Computed values

DFT-LDA run on tetragonal Ca3Ga2O6 (I4/mmm, no. 139) (remark: doubtful: it includes the strain energy of another functional's geometry) finished: formation energy = -2.79 eV per atom
GGA-PBEsol run on CaSrZn2Sn2 (P-3m1) finished: formation energy = -0.54 eV per atom
rev-vdW-DF2 run on trigonal BiAs2Te3 (P-3m1, no. 164) finished: formation energy = -0.06 eV per atom
PBE+U run on hexagonal K3Ni2ZnF9 (P6_3/mmc, no. 194) finished: formation energy = -2.71 eV per atom
MS-PBEl run on ZrScTi2V2Ru2 (P-4m2) (remark: doubtful: it includes the strain energy of another functional's geometry) finished: formation energy = -0.33 eV per atom
r2SCAN+D3(BJ) run on TaSn2S2Se4 (C2/m) finished: formation energy = -0.61 eV per atom
LAK run on tetragonal La2Pd4Al3Si (P-4m2, no. 115) (remark: doubtful: it includes the strain energy of another functional's geometry) finished: formation energy = -0.80 eV per atom
r²SCAN run on hexagonal NbCoSn (P-62m, no. 189) finished: formation energy = -0.02 eV per atom